DFT results

Task: estimate the scalar-relativistic PBE0 result for a free pair of neutral nickel and bismuth atoms (lowest state identified, atoms colliding head-on, vs. initial relative kinetic energy) (remark: not checked against measurements).
Answer: distance of closest approach (at 1000 eV) 0.671 Å and distance of closest approach (at 3000 eV) 0.4929 Å

Task: estimate the scalar-relativistic MP2 result for a free pair of neutral iron and osmium atoms (lowest state identified, atoms colliding head-on, vs. initial relative kinetic energy) (remark: not checked against measurements; lacks spin-orbit coupling, which matters here; less sure, as one determinant describes the pair poorly; far from CCSD(T), as second order isn't enough).
Answer: distance of closest approach (at 1 eV) 1.556 Å, distance of closest approach (at 3 eV) 1.512 Å and distance of closest approach (at 10 eV) 1.405 Å

Task: estimate the scalar-relativistic r2SCAN result for a free pair of neutral sodium and bismuth atoms (lowest state identified, atoms colliding head-on, vs. initial relative kinetic energy) (remark: not checked against measurements; lacks spin-orbit coupling, which matters here).
Answer: distance of closest approach (at 1 eV) 2.178 Å, distance of closest approach (at 3 eV) 1.978 Å, distance of closest approach (at 10 eV) 1.649 Å, distance of closest approach (at 30 eV) 1.341 Å and distance of closest approach (at 100 eV) 1.046 Å

Q: What does scalar-relativistic Hartree-Fock give for a free pair of neutral boron and lanthanum atoms (lowest state identified, atoms colliding head-on, vs. initial relative kinetic energy) (remark: not checked against measurements)?
A: The distance of closest approach (at 1000 eV) is 0.4159 Å and the distance of closest approach (at 3000 eV) is 0.2615 Å.

Q: What does scalar-relativistic LDA give for a free pair of neutral carbon and selenium atoms (lowest state identified, atoms colliding head-on, vs. initial relative kinetic energy) (remark: not checked against measurements)?
A: The distance of closest approach (at 1000 eV) is 0.375 Å and the distance of closest approach (at 3000 eV) is 0.2295 Å.

Task: estimate the scalar-relativistic CCSD(T) result for a free pair of neutral nitrogen and iridium atoms (lowest state identified, atoms colliding head-on, vs. initial relative kinetic energy) (remark: not checked against measurements; lacks spin-orbit coupling, which matters here).
Answer: distance of closest approach (at 1 eV) 1.278 Å, distance of closest approach (at 3 eV) 1.246 Å, distance of closest approach (at 10 eV) 1.165 Å, distance of closest approach (at 30 eV) 1.036 Å and distance of closest approach (at 100 eV) 0.849 Å

Q: What does scalar-relativistic ωB97M-V give for a neutral Sc atom interacting with a second neutral Sc atom in vacuum (lowest state identified, atoms colliding head-on, vs. initial relative kinetic energy) (remark: not checked against measurements)?
A: The distance of closest approach (at 1 eV) is 1.920 Å, the distance of closest approach (at 3 eV) is 1.718 Å, the distance of closest approach (at 10 eV) is 1.487 Å, the distance of closest approach (at 30 eV) is 1.236 Å, the distance of closest approach (at 100 eV) is 0.943 Å and the distance of closest approach (at 300 eV) is 0.711 Å.

Q: What does scalar-relativistic CCSD(T) give for an isolated pair of neutral Si and Y atoms (lowest electronic state found, head-on collision, by centre-of-mass energy) (remark: not checked against measurements; less sure, as one determinant describes the pair poorly)?
A: The distance of closest approach (at 3 eV) is 1.789 Å and the distance of closest approach (at 10 eV) is 1.566 Å.

Task: estimate the scalar-relativistic ωB97M-V result for a free pair of neutral copper and germanium atoms (lowest state identified, atoms colliding head-on, vs. initial relative kinetic energy) (remark: not checked against measurements).
Answer: distance of closest approach (at 1000 eV) 0.562 Å and distance of closest approach (at 3000 eV) 0.3925 Å

Q: What does scalar-relativistic r2SCAN give for a free pair of neutral niobium and iridium atoms (lowest state identified, atoms colliding head-on, vs. initial relative kinetic energy) (remark: not checked against measurements)?
A: The distance of closest approach (at 300 eV) is 0.948 Å, the distance of closest approach (at 1000 eV) is 0.719 Å and the distance of closest approach (at 3000 eV) is 0.527 Å.

Task: estimate the scalar-relativistic MP2 result for an isolated pair of neutral B and Cu atoms (lowest electronic state found, head-on collision, by centre-of-mass energy) (remark: not checked against measurements).
Answer: distance of closest approach (at 1 eV) 1.347 Å, distance of closest approach (at 3 eV) 1.272 Å, distance of closest approach (at 10 eV) 1.116 Å, distance of closest approach (at 30 eV) 0.910 Å, distance of closest approach (at 100 eV) 0.689 Å and distance of closest approach (at 300 eV) 0.509 Å

Task: estimate the scalar-relativistic Hartree-Fock result for an isolated pair of neutral Mn and Zr atoms (lowest electronic state found, head-on collision, by centre-of-mass energy) (remark: not checked against measurements).
Answer: distance of closest approach (at 10 eV) 1.608 Å, distance of closest approach (at 30 eV) 1.287 Å, distance of closest approach (at 100 eV) 1.011 Å, distance of closest approach (at 300 eV) 0.801 Å, distance of closest approach (at 1000 eV) 0.587 Å and distance of closest approach (at 3000 eV) 0.4062 Å

Q: What does scalar-relativistic ωB97M-V give for a free pair of neutral fluorine and lead atoms (lowest state identified, atoms colliding head-on, vs. initial relative kinetic energy) (remark: not checked against measurements; lacks spin-orbit coupling, which matters here)?
A: The distance of closest approach (at 1 eV) is 1.549 Å, the distance of closest approach (at 3 eV) is 1.499 Å, the distance of closest approach (at 10 eV) is 1.383 Å, the distance of closest approach (at 30 eV) is 1.215 Å and the distance of closest approach (at 100 eV) is 0.978 Å.

Q: What does scalar-relativistic LDA give for a free pair of neutral lutetium and gold atoms (lowest state identified, atoms colliding head-on, vs. initial relative kinetic energy) (remark: not checked against measurements)?
A: The distance of closest approach (at 1 eV) is 1.871 Å, the distance of closest approach (at 3 eV) is 1.808 Å, the distance of closest approach (at 10 eV) is 1.666 Å, the distance of closest approach (at 30 eV) is 1.471 Å, the distance of closest approach (at 100 eV) is 1.219 Å and the distance of closest approach (at 300 eV) is 0.991 Å.

Task: estimate the scalar-relativistic ωB97M-V result for an isolated pair of neutral Tc and In atoms (lowest electronic state found, head-on collision, by centre-of-mass energy) (remark: not checked against measurements).
Answer: distance of closest approach (at 1 eV) 2.081 Å, distance of closest approach (at 3 eV) 1.958 Å, distance of closest approach (at 10 eV) 1.747 Å, distance of closest approach (at 30 eV) 1.496 Å, distance of closest approach (at 100 eV) 1.199 Å and distance of closest approach (at 300 eV) 0.939 Å

Q: What does scalar-relativistic MP2 give for a free pair of neutral beryllium and copper atoms (lowest state identified, atoms colliding head-on, vs. initial relative kinetic energy) (remark: not checked against measurements)?
A: The distance of closest approach (at 1000 eV) is 0.2947 Å and the distance of closest approach (at 3000 eV) is 0.1792 Å.